DFT results

zinc-blende InAs (F-43m), Mg on In's site, charge -1 by HSE06 (partly with r2SCAN force constants) + T-matrix (remark: not checked against measurements; the defect's scattering is probably a little low; a charged defect's resonance can depend on the cell's size; the change in the bonds probably reaches beyond the atoms calculated) => first (lowest) phonon-scattering resonance frequency, from phase shifts, whether sharp or broad 2.4 THz
HZO (#7), substitutional tungsten on the hafnium site adjacent to substitutional lanthanum on the zirconium site, polar orthorhombic phase, Hf and Zr in alternate (001) planes, charge -1, spin 1, about C1 symmetry, nucleus: Zr with 7 O at 2.04 to 2.25 Å, 3.43 Å from the atom with the most spin by HSE06 (remark: hardly checked against measurements for such a metal; the isotropic part is numerically unsure by about 3 MHz; the isotropic part lacks core polarization) => a_iso(⁹¹Zr) -5.93 MHz
SiHCl2–Cl bond-breaking step SiHCl3* → SiHCl2* + Cl* on Si-terminated Mo3Si(110) with 3.0 CO nm⁻² preadsorbed, slab cell with a surface area of 1.35 nm² by RPBE//rev-vdW-DF2 (remark: any barrier to entering the layer is left out; DFT didn't follow the whole path) => ETS relative to the gas-phase reactant 0.50 eV
GaN (space group P63mc) doped with 1.2×10²¹ cm⁻³ Cl (2.78% of the N sublattice), periodically repeated neutral dopants, lattice constants fixed at the undoped r2SCAN values, no SOC by LAK on r2SCAN geometries (remark: not checked against measurements) => ΔEV on doping (host-core aligned) -0.081 eV, retained spectral weight at the valence band maximum (VBM) 93 %, atom-projected weight of Cl at the valence band edge EV 0.3 %, EC(doped) − EC(undoped) with the host cores aligned -0.144 eV, spectral weight retained by the conduction band edge 97 %, Cl share of the CB edge 0.7 %